Simulation summary

| crystal | system | method | remark | result |
|---|---|---|---|---|
| bare amorphous InGaZnO4 | Zn atom (in C2H5Zn; bonded to C, and to 2 O of the surface) of reacted ZnEt2 (split into C2H5Zn (on O) and C2H5 (on In)), coverage 0.86 per nm² | HSE06 ΔSCF on r2SCAN+rVV10 geometries | not checked against measurements; one small patch, and a learned potential made the glass; other products may be lower | core-level Zn 2p3/2 binding-energy shift (relative to Zn bonded to 2 C in gaseous ZnEt2) -1.15 eV |
| hydroxylated wurtzite ZnO(10-10), with 3.0 terminal OH, 3.0 bridging OH and 3.0 H2O per nm² | surface Zn atom (bonded to 4 O; 1.6 Å below the surface's top heavy atom; one of 8 alike) | HSE06 ΔSCF on r2SCAN+rVV10 geometries | - | core-level Zn 2p3/2 binding-energy shift (relative to the substrate's own line) 0.34 eV |